Calculated properties

Y$_2$Hf$_2$Ir$_3$ (space group R$\bar{3}$m, No. 166) by DFT (PBEsol) → density of states within about 0.2 eV of the Fermi energy 0.402 states/eV per atom, arithmetic mean of the Voigt and Reuss shear moduli 60.39 GPa, Young's modulus E in the Hill approximation 155.3 GPa, elastic tensor component C$_{11}$ 229.9 GPa, elastic tensor component C$_{12}$ 95.10 GPa, elastic tensor component C$_{13}$ 85.17 GPa
Mg5In2Ga (space group I4/mmm), (100) surface, 8.9 Å film by optB88-vdW (remark: doubtful) → density of states within about 0.2 eV of the Fermi energy 0.418 states/eV per atom
V2W5 (space group C2/m), (001) surface, 6.9 Å film by DFT (PBEsol) → density of states within about 0.2 eV of the Fermi energy 1.014 states/eV per atom
(11$\bar{2}$0)-oriented ScRu$_2$CoGa$_4$ surface (space group R$\bar{3}$m, No. 166), 4.2-Å-thick slab by hybrid DFT (HSE06) → density of states within about 0.2 eV of the Fermi energy 0.302 states/eV per atom, degree of spin polarisation around E$_F$ -6.54 %, maximum spin magnetic moment on a single atom 1.976 μB
Nb$_4$Ru$_5$Zn (space group P4/mmm, No. 123) by DFT (LDA) → density of states within about 0.2 eV of the Fermi energy 1.026 states/eV per atom
TiAl8 (space group I4/mmm) by WC → density of states within about 0.2 eV of the Fermi energy 0.567 states/eV per atom
(100)-oriented Pd$_8$Al$_2$Sb surface (space group C2/m, No. 12), 13.2-Å-thick slab by hybrid DFT (HSE06) → density of states within about 0.2 eV of the Fermi energy 0.288 states/eV per atom
(110)-oriented inverse Heusler Mn$_2$FeGa surface (space group F$\bar{4}$3m, No. 216), 6.0-Å-thick slab by DFT (r2SCAN) → density of states within about 0.2 eV of the Fermi energy 0.668 states/eV per atom, degree of spin polarisation around E$_F$ -23.81 %, maximum spin magnetic moment on a single atom 3.702 μB
Ba5Mg (space group C2/m), (110) surface, 8.3 Å film by mBEEF → density of states within about 0.2 eV of the Fermi energy 1.472 states/eV per atom
Ta$_3$V$_2$Mo$_3$ (space group Immm, No. 71) by DFT (r2SCAN) → density of states within about 0.2 eV of the Fermi energy 0.815 states/eV per atom
(010)-oriented Ca$_2$NiC$_2$ surface (space group P$\bar{3}$m1, No. 164), 8.9-Å-thick slab by DFT (r2SCAN) → density of states within about 0.2 eV of the Fermi energy 0.465 states/eV per atom
TiPdIn (space group P63/mmc), (10-10) surface, 8.0 Å film by DFT (PBEsol) (remark: doubtful) → density of states within about 0.2 eV of the Fermi energy 1.210 states/eV per atom
Ti3W (space group Cmcm), (001) surface, 6.6 Å film by DFT (PBEsol) → density of states within about 0.2 eV of the Fermi energy 1.631 states/eV per atom
HfRhCuZn (space group F-43m), (110) surface, 10.9 Å film by DFT (LDA) → density of states within about 0.2 eV of the Fermi energy 0.702 states/eV per atom
Mn4AlC2As (space group P-6m2), (11-20) surface, 4.4 Å film by HISS → density of states within about 0.2 eV of the Fermi energy 0.357 states/eV per atom, degree of spin polarisation around E$_F$ 16.96 %, maximum spin magnetic moment on a single atom 3.408 μB
Zr2VTe4 (space group C2/m), (110) surface, 11.2 Å film by DFT (r2SCAN) → density of states within about 0.2 eV of the Fermi energy 0.399 states/eV per atom, degree of spin polarisation around E$_F$ 22.06 %, maximum spin magnetic moment on a single atom 2.557 μB
Ba$_3$LaAg$_4$ (space group P4/mmm, No. 123) by hybrid DFT (HSE06) → density of states within about 0.2 eV of the Fermi energy 0.843 states/eV per atom
Ca2AlF8, (100) film, about 13 Å thick (on the ordered crystal's own axes), with Mg for the outermost Ca by DFT (r2SCAN) → density of states within about 0.2 eV of the Fermi energy 1.116 states/eV per atom
Mo$_2$GaC, (10$\bar{1}$0)-oriented film, ~8 Å thick, outermost Ga replaced by In by hybrid DFT (HSE06) → density of states within about 0.2 eV of the Fermi energy 0.502 states/eV per atom
(10$\bar{1}$0)-oriented Sc$_6$PtTe$_2$ surface (space group P$\bar{6}$2m, No. 189), 20.1-Å-thick slab by DFT (LDA) → density of states within about 0.2 eV of the Fermi energy 1.212 states/eV per atom
(11$\bar{2}$0)-oriented Zr$_2$TaMoC$_4$ surface (space group R3m, No. 160), 8.0-Å-thick slab by hybrid DFT (HSE06) → density of states within about 0.2 eV of the Fermi energy 0.210 states/eV per atom
MgTa4Rh5 (space group P4/mmm) by DFT (PBEsol) → density of states within about 0.2 eV of the Fermi energy 0.791 states/eV per atom, arithmetic mean of the Voigt and Reuss shear moduli 75.77 GPa, Young's modulus E in the Hill approximation 202.7 GPa, elastic tensor component C$_{11}$ 309.4 GPa, elastic tensor component C$_{12}$ 140.3 GPa, elastic tensor component C$_{13}$ 171.6 GPa
(10$\bar{1}$0)-oriented CeSn surface (space group P6$_3$/mmc, No. 194), 3.8-Å-thick slab by hybrid DFT (HSE06) → density of states within about 0.2 eV of the Fermi energy 1.064 states/eV per atom
Pt$_2$Cu, (0001)-oriented film, roughly 13 angstroms thick by DFT (PBEsol) → density of states within about 0.2 eV of the Fermi energy 1.036 states/eV per atom
(11$\bar{2}$0)-oriented ScZrPSe surface (space group R3m, No. 160), 7.3-Å-thick slab by hybrid DFT (HSE06) → density of states within about 0.2 eV of the Fermi energy 0.382 states/eV per atom
MgZnIn (space group P$\bar{6}$m2, No. 187) by DFT (LDA) → density of states within about 0.2 eV of the Fermi energy 0.361 states/eV per atom, average Fermi velocity 12.28 10⁵ m/s
(100)-oriented Nb$_5$W$_2$ surface (space group I4/mmm, No. 139), 6.4-Å-thick slab by HISS → density of states within about 0.2 eV of the Fermi energy 0.864 states/eV per atom
(100)-oriented TiTa$_8$ surface (space group I4/mmm, No. 139), 4.9-Å-thick slab by DFT (PBEsol) (remark: doubtful) → density of states within about 0.2 eV of the Fermi energy 0.827 states/eV per atom
LaCoNiP2 (space group I-4m2) by BEEF-vdW → density of states within about 0.2 eV of the Fermi energy 0.791 states/eV per atom, degree of spin polarisation around E$_F$ -22.78 %, maximum spin magnetic moment on a single atom 0.830 μB
(010)-oriented Ti$_2$Ta$_2$Zn surface (space group Fmmm, No. 69), 8.7-Å-thick slab by HISS → density of states within about 0.2 eV of the Fermi energy 0.727 states/eV per atom
(100)-oriented SrRuP surface (space group P4/nmm, No. 129), 8.0-Å-thick slab by r2SCAN+SOC → density of states within about 0.2 eV of the Fermi energy 0.745 states/eV per atom
(0001)-oriented In$_8$GaSn$_6$ surface (space group R$\bar{3}$, No. 148), 12.7-Å-thick slab by hybrid DFT (HSE06) → density of states within about 0.2 eV of the Fermi energy 0.415 states/eV per atom